Computed values

monoclinic RuNiSi2(100) (P2_1, No. 4), 9.1 Å slab
functional: GGA-PBE
remark: doubtful: it includes the strain energy of another functional's geometry
surface formation energy: 2.38 J/m^2

NiAl5 (P2/m), (001) surface, 13.1 Å film
functional: r2SCAN meta-GGA
remark: doubtful: the cells may differ in a second way, such as a distortion that only some of them made, so their differences needn't come from the stated change
average DOS within approximately ±0.2 eV of the Fermi level: 0.442 states/eV per atom